compound  space group  system  functional  remark  result
cubic CdSe(110)/Dy2O3(110)  -  -  r2SCAN+rVV10  -  work of separation W_sep 0.681 J/m2; minimum interfacial distance 2.20 Å; interface dipole Δ 1.42 eV
ZrCo2Si2  No. 139  (1 0 4) facet, without spin polarization  r2SCAN  -  γ_surf 2.27 J/m2
Fm-3m LiBr(100) on I-42d AgAlTe2(101)  -  -  r2SCAN+rVV10 with HSE06 band edges  -  valence-band offset (LiBr minus AgAlTe2) -2.35 eV; conduction-band offset (LiBr minus AgAlTe2) 1.82 eV
hexagonal GaN(10-10)/GaS(0001)  -  -  r2SCAN+rVV10  -  work of separation W_sep 0.367 J/m2; minimum interfacial distance 3.20 Å; interface dipole Δ 0.255 eV
Fm-3m Au(110) on Pm-3m BaZrO3(100), fit 3  -  -  r2SCAN+rVV10 with HSE06 band edges  this method failed a lab check: a barrier's change between two metals on one substrate  electron Schottky barrier 1.91 eV; hole Schottky barrier 2.77 eV
TbAs(100)/cubic ZnS(110)  -  -  r2SCAN+rVV10  -  minimum interfacial distance 2.58 Å; interface dipole Δ -0.941 eV
monoclinic Ga2O3(100)/TiO2(100) [P4_2/mnm] heterostructure  -  -  r2SCAN+rVV10 with HSE06 band edges  -  valence-band offset (Ga2O3 minus TiO2) -0.496 eV; conduction-band offset (Ga2O3 minus TiO2) 0.297 eV
β-Al0.75In0.25GaO3/β-Al1.5Ga0.5O3 on β-Al1.25In0.25Ga0.5O3(001)  -  -  a dielectric-dependent hybrid+SOC  this method failed a lab check: barrier for holes  valence-band offset (β-Al0.75In0.25GaO3 minus β-Al1.5Ga0.5O3) 0.267 eV
Fm-3m ScS(100) on Fd-3m Si(100)  -  -  r2SCAN+rVV10  this method failed a lab check: work of separation  work of separation W_sep 1.27 J/m2
Zr2Ta2GaB6  No. 187  -  r2SCAN  -  mass per unit volume 9.15 g/cc; formation energy with respect to competing phases 44 meV atom⁻¹; crystal binding energy relative to isolated atoms 6.97 eV per atom; total DOS at the Fermi energy 0.25 per eV per atom
SrCl2(110)/trigonal SiO2(01-11) heterostructure  -  -  r2SCAN+rVV10 with HSE06 band edges  -  valence-band offset (SrCl2 minus SiO2) 0.433 eV; conduction-band offset (SrCl2 minus SiO2) -0.784 eV
WB  No. 225  -  r2SCAN  -  strain ε of the best symmetry-retaining coincidence lattice with ZnO(0001) 2.8 %; minimum coincidence cell area A_min on ZnO(0001) for misfit up to 2% 109 Å²; misfit strain for the best simple symmetry-preserving match to ZnO(0001) 2.8 %; lattice mismatch strain with the ZnO(0001) substrate at the best simple match 2.8 %
I4/mmm Pt2Si(112) on F-43m AlAs(110)  -  -  r2SCAN+rVV10  -  minimum interfacial distance 2.44 Å; interface dipole Δ 0.634 eV
ZnGa2O4(110)/Ge(110) heterostructure, lattice match 2  -  -  r2SCAN+rVV10 with HSE06 band edges  -  valence-band offset (ZnGa2O4 minus Ge) -3.78 eV; conduction-band offset (ZnGa2O4 minus Ge) -0.0288 eV
Fd-3m LaRu2(100) on Fm-3m SrO(100)  -  -  r2SCAN+rVV10 with HSE06 band edges  this method failed a lab check: a barrier's change between two metals on one substrate  electron Schottky barrier 0.833 eV; hole Schottky barrier 3.94 eV
Fm-3m NdSb(100) on Fm-3m HfN(100)  -  -  r2SCAN+rVV10  -  work of separation W_sep 1.54 J/m2; minimum interfacial distance 2.79 Å; contact potential difference 1.80 eV
ZrSeS/W0.75Mo0.25S2 van der Waals heterostructure  -  -  HSE06 with r2SCAN's spin-orbit shift  -  computed band gap of W0.75Mo0.25S2 2.05 eV; computed band gap of ZrSeS 1.38 eV
YSi(111)/NaCl(100)  -  -  r2SCAN+rVV10  -  minimum interfacial distance 2.85 Å; interface dipole Δ 0.885 eV
c-BN(110)/Nb2O5(100) heterostructure  -  -  r2SCAN+rVV10 with HSE06 band edges  -  valence-band offset (BN minus Nb2O5) 1.84 eV; conduction-band offset (BN minus Nb2O5) 3.53 eV
Fdd2 Sr3P4(010) on P63mc CdSe(10-10)  -  -  r2SCAN+rVV10 with HSE06 band edges  -  valence-band offset (Sr3P4 minus CdSe) 1.26 eV; conduction-band offset (Sr3P4 minus CdSe) 1.30 eV
Ir3Bi in contact with amorphous HfO2  -  -  r2SCAN with HSE06 band edges  a learned potential made the glass; doubtful  hole Schottky barrier 3.60 eV
AgScO2(0001)/monoclinic Ga2O3(100)  -  -  r2SCAN+rVV10  -  work of separation W_sep 0.756 J/m2; minimum interfacial distance 2.30 Å; interface dipole Δ -0.251 eV
SrO(100)/CaZnF4(001) heterostructure  -  -  r2SCAN+rVV10 with HSE06 band edges  -  valence-band offset (SrO minus CaZnF4) 3.00 eV; conduction-band offset (SrO minus CaZnF4) -0.0502 eV
In0.375Ga0.625As0.875Sb0.125/Al0.375Ga0.625As0.3125Sb0.6875 on InP(001)  -  -  HSE06+SOC  -  conduction-band offset (Al0.375Ga0.625As0.3125Sb0.6875 minus In0.375Ga0.625As0.875Sb0.125) 0.924 eV; valence-band offset (In0.375Ga0.625As0.875Sb0.125 minus Al0.375Ga0.625As0.3125Sb0.6875) -0.262 eV; computed band gap of In0.375Ga0.625As0.875Sb0.125 0.502 eV; computed band gap of Al0.375Ga0.625As0.3125Sb0.6875 1.16 eV